Compound & Symmetry & Method & Remark & E$_f$ [eV per atom] & observed \\
\hline
tetragonal PbSnSe$_2$ & P4/nmm & PET-MAD-S 1.6 (machine-learned potential) & - & -0.55 & - \\
monoclinic CsRbLi$_2$BrCl$_3$ & Cm & WC & doubtful: it includes the strain energy of another functional's geometry & -1.89 & - \\
orthorhombic Hg$_3$ZnSe$_2$Te$_2$ & Amm2 & r²SCAN+D3(BJ)-ATM & - & -0.30 & - \\
GeIBr2 & C2/m & MS1 & doubtful: it includes the strain energy of another functional's geometry & -0.59 & - \\
tetragonal Ge$_2$SSe & I4$_1$/amd & SCAN & - & -0.18 & - \\
trigonal YNi$_2$P$_2$ & P-3m1 & SCAN+rVV10 & - & -1.02 & - \\
PbMgS2 & C2/m & r²SCAN+rVV10 & - & -1.18 & - \\
monoclinic Sn$_2$Si$_3$Ge$_3$ & Pm & LAK & doubtful: it includes the strain energy of another functional's geometry & 0.14 & - \\
tetragonal BaSrF$_4$ & P4/mmm & r2SCAN & - & -4.17 & - \\
rhombohedral In$_2$Al$_3$Sb$_5$ & R-3m & LDA & doubtful: it includes the strain energy of another functional's geometry & 0.01 & - \\
hexagonal Mn$_3$N & P-6m2 & r2SCAN & - & 0.02 & Mn3N (phase not stated): formation enthalpy = -31.2 kcal/mol (298 K) \\
SnZnSe2 & P63mc & rVV10 & - & -0.48 & - \\
cubic AgIn$_2$AlF$_6$ & Fm-3m & LAK & - & -2.70 & - \\
trigonal Bi$_4$S$_3$OCl$_4$ & P3m1 & HSE06 & doubtful: it includes the strain energy of another functional's geometry & -0.68 & - \\
La2Al2Te & R-3m & LDA & - & -0.94 & - \\
orthorhombic CsRbLi$_2$Zn$_2$O$_4$ & C222 & r2SCAN & - & -1.68 & - \\
triclinic Sr$_2$TlInBrCl$_5$ & P1 & PBEsol & - & -1.83 & - \\
rhombohedral Zn$_2$TiGeO$_6$ & R3 & r²SCAN+rVV10 & - & -2.24 & - \\
hexagonal VSn & P6/mmm & HSE06 & doubtful: it includes the strain energy of another functional's geometry & -0.14 & - \\
cubic calcium indate & Fd-3m & PBEsol & - & -2.06 & - \\
Cd4HgS3Se2 & Imm2 & PET-OMat-S+D3(BJ) (machine-learned potential) & - & -0.53 & - \\
monoclinic Zr$_2$NiSn & P2$_1$/m & vdW-DF-C09 & doubtful: it includes the strain energy of another functional's geometry & -0.44 & - \\
orthorhombic Mg$_2$La$_3$Ga & Cmmm & PET-OMat-S (machine-learned potential) & - & -0.27 & - \\
Mg2HgZn3Te6 & P3m1 & MACE-MPA-0 (machine-learned potential) & - & -0.57 & - \\